Calculated properties

When MgFe2O4 (Imma) (on the r2SCAN+U structure) is calculated with HSE (remark: on the structure from r²SCAN+U), the ε_inf is 4.67. We ran HSE on BaTm2ZnO5 (Pnma, #62) and found that its ε_inf is 3.94. Experiment gives CuCl (F-43m) an electronic permittivity of 3.57 (square of refractive index). We ran r²SCANh on zinc-blende CuCl (F-43m, #216) and found that its ε_inf is 3.93. Measurements on CuBr (F-43m) find an electronic permittivity of 4.4 (optical dielectric constant). We ran PBE0 on zinc-blende CuBr and found that its ε_inf is 4.10.